Calculations on the reaction [C2H3O2]* + Ru(chd)(CO)3 → [C2H3O2]Ru(chd)(CO)2* + CO (Ru(chd)(CO)3 = tricarbonyl(1,3-cyclohexadiene)ruthenium) at a full inhibitor layer of acetic acid (bound by AcOH → C2H3O2* + ½ H2; 5.6 per nm²), less one molecule per cell, on clean TiN(100) (1.78 nm² cell) with optB88-vdW//r2SCAN+rVV10 (remark: not checked against measurements; from a constrained structure, not a true saddle; its electronic state is in doubt) yield a transition-state energy relative to the separated reactants of 1.98 eV and an E_a from the adsorbed state of 3.38 eV.
With ωB97M-V//ωB97X-D3(BJ), we obtain for dissociative ionization of gaseous GaCl2(PH3) by electron impact to give GaCl2 + PH3⁺ + 2 e⁻ (remark: not checked against measurements) an E_th (thermochemical, 0 K) of 10.25 eV.
With RPBE//rev-vdW-DF2, we obtain for the reaction SiHOC(CF3)(CHC(CF3)(O))* → SiOC(CF3)(CHC(CF3)(O))* + H* on Ru(0001) (remark: not checked against measurements) a reaction energy at infinite separation of the adsorbed species of -0.25 eV.
Calculations on [CuF3(H2O)]- in aqueous media (square planar, doublet) with B3LYP-D4/C-PCM with no outer waters yield a harmonic frequency of the highest-energy normal mode of 3821 cm^-1.
With PBEsol, we obtain for an ordered alloy with Si substituting for 1 of 8 N atoms in GaN in No. 186 (wurtzite structure, neutral Ga8N7Si cell of symmetry P3m1, in tension along [0001], other stresses relaxed) (remark: not checked against measurements; earlier instabilities weren't tested) an ideal tensile strength (first maximum of the true stress) of 21.3 GPa, a critical engineering strain ε_c at peak tensile stress of 10 % and a Δσ_ideal/σ_ideal(pure host) of -36.6 %.
With rev-vdW-DF2, we obtain for O2 adsorbed on Al-terminated RuAl(100) precovered with 16.7 O per nm² (1.07 nm² cell) (remark: the surface itself rearranges; the layer rearranges into a lower form than its reference; it may split as it lands; the layer has a lower arrangement that the search missed) a d(O_ads–Al_surf), shortest of 1.86 Å and an adsorbate O–O bond length of 1.55 Å.
With r2SCAN on r2SCAN+rVV10 geometries, we obtain for a surface Zn atom (bonded to 3 O, and to N of the adsorbate; 1.5 Å below the adsorbate-free surface's top heavy atom) beside intact adsorbed SiH3(NMe2) on bare amorphous InGaZnO4 (coverage 0.86 per nm²) (remark: one small patch, and a learned potential made the glass; at best metastable, as a reacted form is lower) a ground-state Bader charge of Zn of 1.25 e and a q_Bader(Zn) with the core hole (hole charge included) of 1.83 e.
Calculations on the reaction Si-Si + H2O → Si-OH + H-Si of one molecule with one Si-Si bond in a-Si:H supercell of composition H12Si108 (hydrogen atomic fraction 10%) (at one 2.35 Å bond picked as typical, with the attacked Si bonded to 4 Si, and the leaving Si to 4 Si at angles of 98°, 100° and 102° to the bond) with r2SCAN+rVV10 (remark: not checked against measurements; a learned potential made the glass; some cells of the glass have a lower form) yield an energy of the unreacted molecule adjacent to the bond vs. the isolated molecule and guest-free glass of 1.10 eV.
With scalar-relativistic LDA, we obtain for the phosphorus–copper neutral-atom pair in isolation (lowest electronic state found, head-on collision, by centre-of-mass energy) (remark: not checked against measurements) a classical turning point at 1000 eV of 0.4693 Å and a classical turning point at 3000 eV of 0.3149 Å.
Calculations on the tin–cesium neutral-atom pair in isolation (lowest electronic state found, positive if the Cs end is positive) with scalar-relativistic r2SCAN yield a dipole moment at a separation of 0.35 Å of 0.58 D, a dipole moment at a separation of 0.4 Å of 2.54 D, a dipole moment at a separation of 0.45 Å of 0.64 D, a dipole moment at a separation of 0.5 Å of 0.02 D, a dipole moment at a separation of 0.6 Å of 0.16 D and a dipole moment at a separation of 0.7 Å of 0.91 D.
Calculations on the gas-phase oxidative addition IrCp + H2 → IrH2Cp with ωB97M-V//ωB97X-D3(BJ) (remark: this method missed its lab check on activation energies; a lower saddle may exist; strong spin-orbit coupling is left out) yield an activation enthalpy ΔH‡ at 298 K for the triplet pathway from isolated reactants of -1.5 kJ mol⁻¹.
Calculations on the pre-reaction complex of the gas-phase ligand exchange SiHCl3 + AlI3 → SiCl3I + AlHI2 (singlet) with ωB97M-V//ωB97X-D3(BJ) (remark: not checked against measurements) yield a H(298 K) − ΣH(free reactants, 298 K) of -29.8 kJ mol⁻¹.